Simulation summary

With a collision-limit estimate on ωB97M(2)//PBE0-D3(BJ), we obtain for the gas-phase reaction SnH3F → SnH2F + H (remark: not checked against measurements) an upper-bound log10 k(p→∞) at 200 °C, with k in s⁻¹ of -17.8, an upper-bound log10 k(p→∞) at 300 °C, with k in s⁻¹ of -11.7 and an upper-bound log10 k(p→∞) at 400 °C, with k in s⁻¹ of -7.4.

With a collision-limit estimate on PBE0-D3(BJ), we obtain for the gas-phase reaction Mo(NEt2)5 → Mo(NEt2)4 + NEt2 (remark: not checked against measurements) an upper-bound log10 k(p→∞) at 200 °C, with k in s⁻¹ of 12.7.

With a collision-limit estimate on CCSD(T)//PBE0-D3(BJ), we obtain for the gas-phase reaction [GeF2]2 → 2 GeF2 (remark: not checked against measurements) an upper-bound log10 k(p→∞) at 200 °C, with k in s⁻¹ of 8.6, an upper-bound log10 k(p→∞) at 300 °C, with k in s⁻¹ of 10.2 and an upper-bound log10 k(p→∞) at 400 °C, with k in s⁻¹ of 11.3.

With a collision-limit estimate on ωB97M-V//PBE0-D3(BJ), we obtain for the gas-phase reaction RuCpMe(CO)2 → RuCp(CO)2 + Me (remark: not checked against measurements) an upper-bound log10 k(p→∞) at 200 °C, with k in s⁻¹ of -6.9, an upper-bound log10 k(p→∞) at 300 °C, with k in s⁻¹ of -2.4 and an upper-bound log10 k(p→∞) at 400 °C, with k in s⁻¹ of 0.7.

With a collision-limit estimate on CCSD(T)//PBE0-D3(BJ), we obtain for the gas-phase reaction BiCl2(NMe2) → BiCl2 + NMe2 (remark: not checked against measurements) an upper-bound log10 k(p→∞) at 200 °C, with k in s⁻¹ of -2.4, an upper-bound log10 k(p→∞) at 300 °C, with k in s⁻¹ of 1.4 and an upper-bound log10 k(p→∞) at 400 °C, with k in s⁻¹ of 4.0.

Calculations on the gas-phase reaction Ir(nacnac)3 → Ir(nacnac)2 + nacnac (nacnac: N,N'-dimethyl-2,4-pentanediiminato) with a collision-limit estimate on ωB97M-V//PBE0-D3(BJ) (remark: not checked against measurements) yield an upper-bound log10 k(p→∞) at 200 °C, with k in s⁻¹ of -16.3, an upper-bound log10 k(p→∞) at 300 °C, with k in s⁻¹ of -9.4 and an upper-bound log10 k(p→∞) at 400 °C, with k in s⁻¹ of -4.5.

Calculations on the gas-phase reaction Ti(OMe)3(OEt) → Ti(OMe)3 + OEt with a collision-limit estimate on ωB97M(2)//PBE0-D3(BJ) (remark: not checked against measurements) yield an upper-bound log10 k(p→∞) at 200 °C, with k in s⁻¹ of -22.0, an upper-bound log10 k(p→∞) at 300 °C, with k in s⁻¹ of -14.4 and an upper-bound log10 k(p→∞) at 400 °C, with k in s⁻¹ of -9.0.

With a collision-limit estimate on ωB97M(2)//PBE0-D3(BJ), we obtain for the gas-phase reaction ZrCl4(PH3) → ZrCl4 + PH3 (remark: not checked against measurements; at the collision or kT/h limit) an upper-bound log10 k(p→∞) at 300 °C, with k in s⁻¹ of 13.1.

Calculations on the gas-phase reaction ZrCp2Et2 → ZrCp2Et + Et with a collision-limit estimate on PBE0-D3(BJ) (remark: not checked against measurements) yield an upper-bound log10 k(p→∞) at 200 °C, with k in s⁻¹ of -2.6, an upper-bound log10 k(p→∞) at 300 °C, with k in s⁻¹ of 1.4 and an upper-bound log10 k(p→∞) at 400 °C, with k in s⁻¹ of 4.1.

With a collision-limit estimate on ωB97M-V//PBE0-D3(BJ), we obtain for the gas-phase reaction GaH3(AsH3) → GaH3 + AsH3 (remark: not checked against measurements; at the collision or kT/h limit) an upper-bound log10 k(p→∞) at 400 °C, with k in s⁻¹ of 13.1.

Calculations on the gas-phase reaction ZrCl3(NMe2) → ZrCl2(NMe2) + Cl with a collision-limit estimate on ωB97M(2)//PBE0-D3(BJ) (remark: not checked against measurements) yield an upper-bound log10 k(p→∞) at 200 °C, with k in s⁻¹ of -36.9, an upper-bound log10 k(p→∞) at 300 °C, with k in s⁻¹ of -27.6 and an upper-bound log10 k(p→∞) at 400 °C, with k in s⁻¹ of -21.0.

With a collision-limit estimate on PBE0-D3(BJ), we obtain for the gas-phase reaction MoO2(NEtMe)2 → MoO2(NEtMe) + NEtMe (remark: not checked against measurements) an upper-bound log10 k(p→∞) at 200 °C, with k in s⁻¹ of -14.5, an upper-bound log10 k(p→∞) at 300 °C, with k in s⁻¹ of -8.4 and an upper-bound log10 k(p→∞) at 400 °C, with k in s⁻¹ of -4.2.

With a collision-limit estimate on ωB97M-V//PBE0-D3(BJ), we obtain for the gas-phase reaction BCl2(OtBu) → BCl(OtBu) + Cl (remark: not checked against measurements) an upper-bound log10 k(p→∞) at 200 °C, with k in s⁻¹ of -37.8, an upper-bound log10 k(p→∞) at 300 °C, with k in s⁻¹ of -28.2 and an upper-bound log10 k(p→∞) at 400 °C, with k in s⁻¹ of -21.4.

With a collision-limit estimate on ωB97M-V//PBE0-D3(BJ), we obtain for the gas-phase reaction TiEtCl3 → TiCl3 + Et (remark: not checked against measurements; unsure, as CCSD(T) disagrees) an upper-bound log10 k(p→∞) at 200 °C, with k in s⁻¹ of -2.3, an upper-bound log10 k(p→∞) at 300 °C, with k in s⁻¹ of 1.4 and an upper-bound log10 k(p→∞) at 400 °C, with k in s⁻¹ of 4.0.

Calculations on the gas-phase reaction MoO2(iPr-amd)2 → MoO2(iPr-amd) + iPr-amd (iPr-amd: N,N'-diisopropylacetamidinato) with a collision-limit estimate on PBE0-D3(BJ) (remark: not checked against measurements) yield an upper-bound log10 k(p→∞) at 200 °C, with k in s⁻¹ of -6.6, an upper-bound log10 k(p→∞) at 300 °C, with k in s⁻¹ of -1.5 and an upper-bound log10 k(p→∞) at 400 °C, with k in s⁻¹ of 2.1.

Calculations on the gas-phase reaction Bi(NMe2) → Bi + NMe2 with a collision-limit estimate on PBE0-D3(BJ) (remark: not checked against measurements; a ground state's spin is unsure) yield an upper-bound log10 k(p→∞) at 200 °C, with k in s⁻¹ of 0.4, an upper-bound log10 k(p→∞) at 300 °C, with k in s⁻¹ of 3.1 and an upper-bound log10 k(p→∞) at 400 °C, with k in s⁻¹ of 4.9.